r²SCAN+rVV10 gives a gain peak (mostly the antisymmetric deformation of CH3 bonded to Si) in the infrared difference spectrum (after less before, reacting groups only, field normal to the surface, 20 cm-1 line width) of the step N-H* + SiMe3Cl → N-SiMe3* + HCl on (0001)-oriented β-Si$_{3}$N$_{4}$ with 6.0 NH$_{2}$ and 6.0 NH surface species per nm² (A$_{cell}$ = 1.5 nm²) (remark: such values missed their lab check in r2SCAN+rVV10; the product may have lower forms) a harmonic frequency ω of 1461 1/cm.
r²SCAN+rVV10 gives the band of the rock of CH3 bonded to Ge (2 modes per cell) at the reacting site after the step SiH3CH3(g) → SiH3* + CH3* (at neighbouring atoms of two dimers in one row (bare Ge and bare Ge)) on otherwise H-covered Si(001)-2×1 (2.4 nm² cell) (remark: the product may have lower forms) an intensity-weighted band centre (harmonic) of 793 1/cm and a harmonic wavenumber ν̃ of the deuterated analogue (D instead of H) of 602 1/cm.
RPBE at r²SCAN's lattice predicts that interstitial Si in α-quartz SiO2 in P3221 (charge +4, C1 symmetry, local vibrational mode: the only one found about its light atoms, mostly of atoms other than the defect's Si, in a phonon gap) (remark: its lab check passed, but had no case like this; further local modes may be missing) has a harmonic frequency ω of 885 1/cm.
PBEsol at r²SCAN's lattice predicts that the hydrogen–hydrogen complex (H$_\text{i}$–H$_\text{i}$) in hexagonal lanthanum(III) oxide in P$\bar{3}$m1 (charge +2, at a 4-fold site of O, C1 but nearly Cs symmetry, local vibrational mode: the highest of 6, shared by the defect's H and H) has a harmonic frequency ω of 2924 1/cm.
rev-vdW-DF2 gives the band of the Hf-O stretch of OH bonded to Hf (mixed with the torsion of OH bonded to Hf; 2 modes per cell) at the reacting site before the step O-H* + HfI4 → O-HfI3* + HI on ($\bar{1}$11) facet of monoclinic HfO$_{2}$ hydroxylated to 2.3 terminal and 2.3 bridging OH sites per nm² (A$_{cell}$ = 1.3 nm²) (remark: such values missed their lab check in r2SCAN+rVV10; less sure, as it couples to atoms that were held) an intensity-weighted band centre (harmonic) of 507 1/cm.
ωB97X-D3(BJ) predicts that gaseous HfH2Cl (name: chlorodihydridohafnium) has a harm. freq. (mode 1/6, ascending) of 96 1/cm, a harm. freq. (mode 2/6, ascending) of 327 1/cm, a harm. freq. (mode 3/6, ascending) of 372 1/cm, a harm. freq. (mode 4/6, ascending) of 635 1/cm, a harm. freq. (mode 5/6, ascending) of 1536 1/cm and a harm. freq. (mode 6/6, ascending) of 1555 1/cm.
RPBE at r²SCAN's lattice gives a nitrogen-on-oxygen substitution (NO) in ordered Hf$_{0.5}$Zr$_{0.5}$O$_{2}$ in Pc (polar orthorhombic phase, Hf and Zr in alternate (001) planes, charge +3, at a 3-fold site of O, C1 symmetry, local vibrational mode: the highest of 2, mainly a stretch of O-N) (remark: its lab check passed, but had no case like this; the structure may be metastable in r2SCAN) a harmonic frequency ω of 912 1/cm.
RPBE at r²SCAN's lattice gives a phosphorus antisite on the gallium site (PGa) in gallium monophosphide (charge +2, Td symmetry, local vibrational mode: the only one found about its light atoms, 3-fold degenerate) (remark: further local modes may be missing; may lie within the host's longitudinal optical band) a harmonic frequency calculated in the 64-atom host supercell with one k-point of 419 1/cm.